Relaxed structures from a DFT study of S on N's site next to Sc on Ga's site in GaN (P63mc)

They can include metastable forms, forms that only their symmetry keeps from distorting, and reference structures, such as a clean host or a free molecule. Many lattices were held, and may come from another functional. Learned potentials proposed many of the starting structures, and made any amorphous part.

A supercell with the defect (35 Ga, 35 N, 1 S and 1 Sc atoms, charge +1), relaxed in r2SCAN:
72
Lattice="-7.9599 2.7574 5.1846 7.9599 -2.7574 5.1846 4.7759 8.2721 5.1846" pbc="T T T"
N 0.012 1.814 1.96
Ga -1.614 0.95 2.589
Ga 1.629 0.933 2.59
N 6.389 -1.802 4.524
N 1.629 0.947 4.543
N 4.783 0.935 4.54
N -1.61 0.959 4.546
N -3.19 3.693 4.539
N 0.017 3.654 4.538
N 3.151 3.679 4.523
Ga 4.769 4.488 5.116
Ga 3.077 7.411 5.111
Ga 4.819 -0.893 5.188
Ga 0.015 1.828 5.18
Ga 6.385 1.817 5.189
Ga -3.191 1.876 5.188
Ga 3.207 1.866 5.187
Ga -1.567 4.545 5.182
Ga 1.58 4.594 5.194
N 4.766 -0.886 7.13
N -3.151 1.849 7.132
N 0.015 1.84 7.122
N 3.173 1.826 7.128
N 6.391 1.802 7.135
N 4.778 4.416 7.06
N -4.756 4.618 7.132
N -1.582 4.582 7.128
N 1.596 4.604 7.145
N 7.94 4.601 7.14
Sc 4.772 6.439 7.143
N -0.038 7.353 7.127
N 3.017 7.448 7.057
N 6.534 7.434 7.055
Ga 1.594 0.94 7.775
Ga 4.773 0.936 7.773
Ga 7.97 0.897 7.775
Ga -1.571 0.956 7.775
Ga 3.172 3.65 7.775
Ga 6.373 3.631 7.774
Ga -3.177 3.685 7.774
Ga 0.008 3.673 7.775
Ga 9.514 3.66 7.776
Ga -4.806 6.433 7.776
Ga -1.583 6.408 7.775
Ga 1.55 6.445 7.773
Ga 8.005 6.444 7.775
Ga 0.031 9.178 7.771
S 4.777 6.434 9.612
N 1.592 0.939 9.706
N 3.158 3.643 9.729
N 6.382 3.624 9.729
N 0.01 3.667 9.724
N 9.51 3.662 9.709
N -1.584 6.403 9.708
N 1.537 6.439 9.732
N 8.022 6.435 9.733
N 0.035 9.176 9.708
N -3.189 9.192 9.845
Ga -1.498 10.157 10.295
Ga 0.016 1.84 10.379
Ga 3.173 1.819 10.374
Ga 1.584 4.595 10.365
Ga 7.94 4.592 10.37
Ga -0.047 7.353 10.376
Ga 4.773 4.354 10.458
Ga 2.973 7.473 10.46
Ga 6.582 7.465 10.46
N 1.584 4.595 12.309
N 4.769 4.581 12.371
N 3.162 7.363 12.377
N 6.38 7.355 12.373
Ga 4.773 6.433 12.981

A supercell with the defect (35 Ga, 35 N, 1 S and 1 Sc atoms, charge +1), relaxed in HSE06:
72
Lattice="-7.9599 2.7574 5.1846 7.9599 -2.7574 5.1846 4.7759 8.2721 5.1846" pbc="T T T"
N 0.012 1.814 1.96
Ga -1.614 0.949 2.588
Ga 1.629 0.933 2.589
N 6.388 -1.802 4.524
N 1.629 0.947 4.545
N 4.783 0.935 4.54
N -1.61 0.959 4.547
N -3.19 3.692 4.54
N 0.017 3.654 4.539
N 3.152 3.678 4.523
Ga 4.769 4.487 5.114
Ga 3.077 7.412 5.11
Ga 4.82 -0.893 5.187
Ga 0.015 1.829 5.18
Ga 6.385 1.817 5.188
Ga -3.19 1.877 5.187
Ga 3.207 1.866 5.186
Ga -1.567 4.545 5.181
Ga 1.581 4.594 5.192
N 4.766 -0.887 7.131
N -3.152 1.849 7.132
N 0.015 1.84 7.124
N 3.174 1.825 7.128
N 6.39 1.802 7.136
N 4.777 4.418 7.059
N -4.756 4.618 7.132
N -1.582 4.583 7.129
N 1.597 4.604 7.145
N 7.94 4.601 7.141
Sc 4.772 6.439 7.147
N -0.038 7.353 7.127
N 3.019 7.447 7.056
N 6.532 7.434 7.055
Ga 1.594 0.941 7.775
Ga 4.773 0.934 7.771
Ga 7.969 0.897 7.774
Ga -1.573 0.957 7.775
Ga 3.173 3.649 7.774
Ga 6.372 3.631 7.773
Ga -3.176 3.685 7.774
Ga 0.008 3.673 7.775
Ga 9.513 3.66 7.776
Ga -4.806 6.432 7.776
Ga -1.582 6.408 7.775
Ga 1.551 6.446 7.772
Ga 8.004 6.445 7.774
Ga 0.031 9.178 7.772
S 4.776 6.435 9.617
N 1.592 0.938 9.707
N 3.16 3.643 9.73
N 6.381 3.624 9.731
N 0.01 3.667 9.725
N 9.511 3.663 9.709
N -1.585 6.404 9.709
N 1.538 6.44 9.734
N 8.021 6.436 9.734
N 0.034 9.177 9.709
N -3.189 9.192 9.848
Ga -1.498 10.158 10.294
Ga 0.015 1.84 10.377
Ga 3.172 1.818 10.373
Ga 1.584 4.595 10.365
Ga 7.94 4.592 10.37
Ga -0.048 7.353 10.375
Ga 4.773 4.35 10.459
Ga 2.969 7.475 10.46
Ga 6.586 7.467 10.461
N 1.584 4.595 12.31
N 4.769 4.58 12.371
N 3.161 7.363 12.376
N 6.38 7.356 12.373
Ga 4.773 6.433 12.976

A supercell with the defect (35 Ga, 35 N, 1 S and 1 Sc atoms, charge +1), relaxed in PBEsol:
72
Lattice="-7.9599 2.7574 5.1846 7.9599 -2.7574 5.1846 4.7759 8.2721 5.1846" pbc="T T T"
N 0.012 1.814 1.961
Ga -1.613 0.949 2.591
Ga 1.628 0.932 2.591
N 6.388 -1.802 4.524
N 1.628 0.947 4.544
N 4.783 0.935 4.54
N -1.609 0.959 4.546
N -3.19 3.692 4.539
N 0.017 3.654 4.539
N 3.151 3.678 4.523
Ga 4.769 4.484 5.117
Ga 3.074 7.413 5.112
Ga 4.818 -0.893 5.189
Ga 0.015 1.828 5.181
Ga 6.385 1.816 5.19
Ga -3.19 1.876 5.189
Ga 3.206 1.865 5.188
Ga -1.568 4.545 5.183
Ga 1.58 4.594 5.195
N 4.766 -0.885 7.131
N -3.152 1.848 7.132
N 0.015 1.84 7.123
N 3.173 1.827 7.129
N 6.391 1.802 7.136
N 4.778 4.417 7.063
N -4.757 4.617 7.133
N -1.582 4.582 7.129
N 1.596 4.604 7.146
N 7.941 4.601 7.141
Sc 4.771 6.44 7.118
N -0.038 7.353 7.127
N 3.017 7.449 7.059
N 6.534 7.434 7.058
Ga 1.594 0.941 7.775
Ga 4.773 0.937 7.773
Ga 7.97 0.897 7.776
Ga -1.572 0.957 7.775
Ga 6.373 3.632 7.776
Ga -3.177 3.684 7.775
Ga 0.008 3.673 7.776
Ga 3.172 3.652 7.776
Ga 9.515 3.66 7.776
Ga -4.806 6.433 7.776
Ga -1.583 6.408 7.775
Ga 1.551 6.445 7.774
Ga 8.004 6.443 7.776
Ga 0.032 9.178 7.771
S 4.776 6.435 9.59
N 1.592 0.939 9.707
N 3.158 3.644 9.729
N 6.381 3.624 9.73
N 0.01 3.667 9.725
N 9.51 3.662 9.709
N -1.584 6.403 9.708
N 1.537 6.439 9.733
N 8.021 6.434 9.734
N 0.035 9.176 9.708
N -3.189 9.192 9.848
Ga -1.495 10.159 10.297
Ga 0.015 1.84 10.38
Ga 3.173 1.819 10.376
Ga 1.584 4.595 10.366
Ga 7.94 4.592 10.371
Ga -0.047 7.353 10.377
Ga 4.773 4.358 10.457
Ga 2.976 7.471 10.458
Ga 6.579 7.462 10.459
N 1.584 4.595 12.309
N 4.769 4.581 12.371
N 3.162 7.363 12.375
N 6.38 7.355 12.372
Ga 4.774 6.434 12.978

A supercell with the defect (35 Ga, 35 N, 1 S and 1 Sc atoms, charge +1), relaxed in RPBE:
72
Lattice="-7.9599 2.7574 5.1846 7.9599 -2.7574 5.1846 4.7759 8.2721 5.1846" pbc="T T T"
N 0.013 1.813 1.961
Ga -1.613 0.949 2.591
Ga 1.627 0.931 2.592
N 6.39 -1.801 4.523
N 1.627 0.946 4.544
N 4.782 0.935 4.54
N -1.608 0.959 4.546
N -3.191 3.693 4.539
N 0.018 3.653 4.539
N 3.149 3.679 4.523
Ga 4.769 4.486 5.114
Ga 3.075 7.412 5.109
Ga 4.819 -0.893 5.188
Ga 0.015 1.827 5.18
Ga 6.385 1.816 5.19
Ga -3.19 1.876 5.188
Ga 3.207 1.865 5.187
Ga -1.568 4.545 5.182
Ga 1.58 4.595 5.196
N 4.766 -0.885 7.131
N -3.152 1.848 7.132
N 0.015 1.84 7.122
N 3.173 1.828 7.128
N 6.391 1.803 7.136
N 4.778 4.42 7.065
N -4.757 4.618 7.133
N -1.582 4.582 7.128
N 1.596 4.604 7.147
N 7.94 4.602 7.141
Sc 4.771 6.44 7.129
N -0.038 7.352 7.127
N 3.019 7.448 7.061
N 6.532 7.432 7.059
Ga 1.594 0.941 7.773
Ga 4.773 0.938 7.773
Ga 7.97 0.896 7.776
Ga -1.571 0.956 7.774
Ga 6.373 3.633 7.776
Ga -3.177 3.684 7.775
Ga 0.008 3.673 7.776
Ga 3.172 3.653 7.777
Ga 9.514 3.66 7.774
Ga -4.807 6.434 7.775
Ga -1.583 6.407 7.774
Ga 1.552 6.445 7.776
Ga 8.004 6.442 7.777
Ga 0.032 9.177 7.77
S 4.777 6.435 9.59
N 1.591 0.94 9.706
N 3.158 3.646 9.729
N 6.382 3.625 9.73
N 0.01 3.666 9.724
N 9.509 3.66 9.708
N -1.583 6.403 9.708
N 1.538 6.438 9.733
N 8.021 6.433 9.734
N 0.036 9.175 9.707
N -3.189 9.192 9.846
Ga -1.496 10.157 10.294
Ga 0.015 1.84 10.381
Ga 3.173 1.819 10.376
Ga 1.584 4.596 10.365
Ga 7.94 4.592 10.371
Ga -0.047 7.353 10.377
Ga 4.773 4.36 10.457
Ga 2.978 7.47 10.459
Ga 6.578 7.461 10.46
N 1.583 4.595 12.308
N 4.769 4.584 12.371
N 3.164 7.361 12.377
N 6.378 7.353 12.374
Ga 4.773 6.434 12.982
